transition-state theory on optB88-vdW//r2SCAN+rVV10 predicts that bis(cyclopentadienyl)dimethylhafnium adsorbed on a full inhibitor layer of 3-hexyne (bound by hexyne → C6H9* + ½ H2; 3.2 per nm²) on bare ruthenium(0001) (lateral cell area: 1.57 nm²) (remark: not checked against measurements; with estimated vibrations) has a Arrhenius activation energy of molecular desorption (250 °C) of 0.70 eV, a log10 of the rate constant of molecular desorption in s⁻¹ (150 °C) of 9.4, a log10 of the rate constant of molecular desorption in s⁻¹ (250 °C) of 11.0 and a log10 of the rate constant of molecular desorption in s⁻¹ (350 °C) of 12.1.

transition-state theory on r2SCAN+rVV10 gives Mo(CO)6 adsorbed on a full inhibitor layer of octylphosphonic acid (bound by OctPO3H2 + OH* → PC8H18O3* + H2O; 4.1 per nm²) on amorphous SiO$_2$ film surface with an areal OH density of 4.1/nm² (lateral cell area: 1.45 nm²) (remark: not checked against measurements; one patch of a glass that a learned potential made; the slab has a lower form; with estimated vibrations) a Arrhenius activation energy of molecular desorption (250 °C) of 0.40 eV, a log10 of the prefactor of molecular desorption in s⁻¹ (250 °C) of 16.4, a log10 of the rate constant of molecular desorption in s⁻¹ (150 °C) of 11.7 and a log10 of the rate constant of molecular desorption in s⁻¹ (250 °C) of 12.6.

transition-state theory on r2SCAN+rVV10 gives HfCl4 adsorbed on a full inhibitor layer of 1,3-dimethylimidazol-2-ylidene (bound by IMe + H* → C5H9N2*; 0.8 per nm²) on amorphous HfO$_2$ film surface with an areal OH density of 6.7/nm² (lateral cell area: 1.19 nm²) (remark: not checked against measurements; one patch of a glass that a learned potential made; with estimated vibrations) a Arrhenius activation energy of molecular desorption (250 °C) of 3.26 eV, a log10 of the prefactor of molecular desorption in s⁻¹ (250 °C) of 18.2, a log10 of the rate constant of molecular desorption in s⁻¹ (150 °C) of -20.7, a log10 of the rate constant of molecular desorption in s⁻¹ (250 °C) of -13.3 and a log10 of the rate constant of molecular desorption in s⁻¹ (350 °C) of -8.2.

transition-state theory on r2SCAN+rVV10 predicts that tetrakis(dimethylamido)hafnium adsorbed on a full inhibitor layer of pentanenitrile (bound by BuCN → C5H8N* + ½ H2; 2.7 per nm²) on bare W(110) (1.48 nm² cell) (remark: not checked against measurements; with estimated vibrations) has a Arrhenius activation energy of molecular desorption (250 °C) of 0.81 eV, a log10 of the prefactor of molecular desorption in s⁻¹ (250 °C) of 19.1, a log10 of the rate constant of molecular desorption in s⁻¹ (150 °C) of 9.5, a log10 of the rate constant of molecular desorption in s⁻¹ (250 °C) of 11.3 and a log10 of the rate constant of molecular desorption in s⁻¹ (350 °C) of 12.6.

transition-state theory on optB88-vdW//r2SCAN+rVV10 gives tricarbonyl(trimethylenemethane)ruthenium adsorbed on a full inhibitor layer of 1,3-diisopropylimidazol-2-ylidene (bound by IiPr → C9H15N2* + ½ H2; 1.7 per nm²) on bare TiN(100) (1.78 nm² cell) (remark: not checked against measurements; its electronic state is in doubt; with estimated vibrations) a Arrhenius activation energy of molecular desorption (250 °C) of 0.99 eV, a log10 of the rate constant of molecular desorption in s⁻¹ (150 °C) of 7.6, a log10 of the rate constant of molecular desorption in s⁻¹ (250 °C) of 9.8 and a log10 of the rate constant of molecular desorption in s⁻¹ (350 °C) of 11.4.

transition-state theory on optB88-vdW//r2SCAN+rVV10 gives bis(ethylbenzene)molybdenum adsorbed on β-Si$_3$N$_4$(0001) slab carrying 6.0 OH and 6.0 NH surface groups per nm² (lateral cell area: 1.50 nm²) (remark: not checked against measurements; the slab has a lower form) a Arrhenius activation energy of molecular desorption (250 °C) of 0.98 eV, a log10 of the rate constant of molecular desorption in s⁻¹ (150 °C) of 6.5, a log10 of the rate constant of molecular desorption in s⁻¹ (250 °C) of 8.8, a log10 of the rate constant of molecular desorption in s⁻¹ (350 °C) of 10.3 and a log10 of the rate constant of molecular desorption in s⁻¹ (450 °C) of 11.3.

transition-state theory on r2SCAN+rVV10 predicts that bis(ethylcyclopentadienyl)ruthenium adsorbed on a full inhibitor layer of aniline (bound by aniline → aniline*; 0.9 per nm²) on a-Al$_2$O$_3$ (F coverage: 7.2 nm⁻²) (lateral cell area: 1.11 nm²) (remark: not checked against measurements; one patch of a glass that a learned potential made; the slab has a lower form; with estimated vibrations) has a Arrhenius activation energy of molecular desorption (250 °C) of 0.78 eV, a log10 of the prefactor of molecular desorption in s⁻¹ (250 °C) of 18.2, a log10 of the rate constant of molecular desorption in s⁻¹ (150 °C) of 8.9, a log10 of the rate constant of molecular desorption in s⁻¹ (250 °C) of 10.7 and a log10 of the rate constant of molecular desorption in s⁻¹ (350 °C) of 11.9.

transition-state theory on r2SCAN+rVV10 predicts that MoO2Cl2 adsorbed on a full inhibitor layer of (dimethylamino)trimethylsilane (bound by SiMe3(NMe2) + H* → SiC3H9* + C2H7N; 2.8 per nm²), less one molecule per cell, on OH-terminated wurtzite ZnO(0001) with a bridging hydroxyl density of 5.6 nm⁻² (lateral cell area: 1.44 nm²) (remark: not checked against measurements; the polar slab has an unscreened field; with estimated vibrations) has a Arrhenius activation energy of molecular desorption (400 °C) of 2.30 eV, a log10 of the prefactor of molecular desorption in s⁻¹ (400 °C) of 18.6, a log10 of the rate constant of molecular desorption in s⁻¹ (250 °C) of -3.6, a log10 of the rate constant of molecular desorption in s⁻¹ (400 °C) of 1.4 and a log10 of the rate constant of molecular desorption in s⁻¹ (550 °C) of 4.5.